DFT results

r²SCAN predicts that phosphorus at an interstitial site in Al8 As7 Sb1 (space group F-43m) (an ordered alloy) (remark: the guest may have taken a host atom's site) has a distance between P and its nearest neighbor Al in the +3 charge state of 2.42 Å.